Computed values

A surface Zn atom (bonded to 3 O, and to Cl of the adsorbate; 1.5 Å below the adsorbate-free surface's top heavy atom) beside intact adsorbed Cl2 on clean a-InGaZnO4 slab (areal coverage of 0.86 per square nanometer) was studied in HSE06 ΔSCF on r2SCAN+rVV10 geometries (remark: its lab check passed, but had no case like this; one small patch, and a learned potential made the glass; partly dissociated, with a bond stretched by over 18%; its calibration, in a metal, may not carry over; at best metastable, as a reacted form is lower), where its Zn 2p3/2 XPS binding energy referred to the vacuum level of the surface before adsorption and calibrated to a single measured peak equals 1027.65 eV.